Simulation summary

| Compound | Symmetry | Method | Remark | E_mix (ref. Pb7Sn2 and Pb7Ga2, both P-31m) [meV per atom] |
|---|---|---|---|---|
| Pb7GaSn | P312 | GGA-PBEsol | doubtful | -9.614 |